At the LDA level, tetragonal RhNiCuAl3 (P4mm) shows a formation energy of -0.68 eV atom⁻¹.
At the HSE06 level, monoclinic Ge4Si3C (Pm) ((100) biaxial strain, ε = -3.6%) shows a density of states N(E) averaged over approximately EF ± 0.2 eV of 0.092 states/eV per atom, an E_strained − E_unstrained of 35.23 meV atom⁻¹ and an average of the two in-plane principal stresses (tension taken as positive) of -8.836 GPa.